Formula	Symmetry	System	Functional	Remark	Result
monoclinic HfO2	-	substitutional scandium on the hafnium site (Sc_Hf), spin-1 center in the +1 charge state, symmetry close to C1	r2SCAN on HSE06 geometries	a lower, rearranged state exists	summed spin population Σρ(Hf) -0.07 electrons; summed spin population Σρ(O) 2.08 electrons; summed spin population Σρ(Sc) -0.02 electrons
zircon-type HfSiO4	-	yttrium–vacancy defect pair (Y_Hf–v_O), charge state 0, total spin 1/2, point group approx. Cs	r2SCAN on HSE06 geometries	this charge is never the stable one	summed spin population Σρ(Hf) 0.06 electrons; summed spin population Σρ(O) 0.33 electrons; summed spin population Σρ(Si) 0.55 electrons; summed spin population Σρ(Y) 0.06 electrons
ordered Hf0.5Zr0.5O2	Pc	lanthanum–magnesium defect pair (La_Hf–Mg_Hf), polar orthorhombic, layer-by-layer Hf/Zr ordering on (001), defect charge 0, total spin 1/2, defect point group ≈ C1	HSE06	a lower, rearranged state exists	summed spin population Σρ(Hf) -0.01 electrons; summed spin population Σρ(La) 0.00 electrons; summed spin population Σρ(Mg) 0.00 electrons; summed spin population Σρ(O) 1.03 electrons; summed spin population Σρ(Zr) -0.02 electrons